Computed values

According to DFT (PBEsol), ZrTi$_3$Au$_4$ (#99) has a density of electronic states g(E) within roughly 0.4 eV on either side of the Fermi level of 0.602 states/eV per atom. At the HISS level, Mg$_4$Pt$_2$AgPd$_5$ (#12) shows a density of electronic states g(E) within roughly 0.4 eV on either side of the Fermi level of 0.253 states/eV per atom. At the DFT (PBEsol) level, the neutral V$_{\mathrm{Ni}}$ defect (site 4 of 5) in PtNi$_5$GeSi$_5$ (#6) (24-atom host supercell, chemical potentials taken from the elemental phases) shows a formation enthalpy of 1.58 eV. At the DFT (r2SCAN) level, a MgLa$_2$Y(100) slab (#119) (film 12.3 angstroms in thickness) shows a mean nearest-neighbour (NN) spacing of 3.391 Å, a slab thickness between the outermost nuclei of 9.839 Å and a shortest nearest-neighbor distance of 3.277 Å. According to DFT (r2SCAN), CsHSe (P21/m) has a CBM effective mass of 0.38 m0. At the hybrid DFT (HSE06) level, a Hg$_2$Zn$_3$S$_4$Se(100) slab (#119) (film 5.9 angstroms in thickness) shows a surface formation energy of 0.37 J/m². According to DFT (PBEsol), a neutral Si vacancy (10-fold site) in TiTaNi2Si2 (Amm2) (24-atom cell, from the pure elements) has a formation enthalpy of 2.27 eV. At the DFT (PBEsol) level, a PtAu$_3$(11$\bar{2}$0) slab (#166) (film 4.3 angstroms in thickness) (remark: doubtful) shows a density of electronic states g(E) within roughly 0.2 eV on either side of the Fermi level of 0.798 states/eV per atom. At the LAK level, a Sc$_2$Te$_3$(0001) slab (#167) (film 13.2 angstroms in thickness) shows a CBM depth below vacuum of 4.90 eV. According to hybrid DFT (HSE06), a (100) slab of KGeF$_3$ (~14 Å thick, indexed on the ordered crystal's axes, outermost K replaced by Rb) has an ionization potential (IP) of 5.49 eV. According to r2SCAN+rVV10, Zn substituting for In in Cu2InAlO4 (Imm2) (1 in 4) has a total spin magnetic moment of the cell of 1 μ_B and a largest single-site spin moment (m$_{max}$) of 0.155 μ_B. According to MACE-MPA-0 (machine-learned potential), the S$_{\mathrm{O}}$ defect (next to 1 Ge and 2 Zr) in Zr$_2$TiGeO$_8$ (#65) (1-in-32 replacement) has a substitutional energy of 3.90 eV. At the PET-OMat-S (machine-learned potential) level, Zr3Ge2 (P4/mbm) shows an elastic stiffness coefficient c$_{44}$ of 87.90 GPa and a Poisson's ratio from the Hill-averaged bulk and shear moduli of 0.238. At the r2SCAN+SOC level, the Al$_{\mathrm{Ga}}$ defect in Y$_2$GaTe (#15) (1-in-10 replacement) shows a density of electronic states g(E) within roughly 0.4 eV on either side of the Fermi level of 0.546 states/eV per atom. According to MACE-MPA-0+D3(BJ) (machine-learned potential), Ba$_2$PN$_3$ (#2) has an E$_f$ of -1.05 eV/atom. At the HSE03 level, a (001) film of SrPd4Bi2 (about 11 Å thick (on the ordered crystal's own axes)) shows a vacuum work function of 3.91 eV.